Calculations on PdSiTe4 (space group C2/m) with r2SCAN+rVV10 yield a calculated band gap with SOC of 0.00 eV.
With hybrid DFT (HSE06), we obtain for a random solid solution of CuAl0.875In0.125S2 (space group #122) a calculated band gap with SOC of 2.71 eV and a calculated bandgap bowing coefficient b of 1.79 eV.
Calculations on a random solid solution of Zr0.1Hf0.9O2 (space group #14) with hybrid DFT (HSE06) yield a calculated band gap with SOC of 5.58 eV, a calculated minimum vertical gap between the valence and conduction bands of 5.65 eV and a calculated bandgap bowing coefficient b of 0.61 eV.
With hybrid DFT (HSE06), we obtain for a random solid solution of Cu2ZnSiSe3.583S0.417 (space group #31) a calculated band gap with SOC of 1.75 eV and a calculated bandgap bowing coefficient b of 0.16 eV.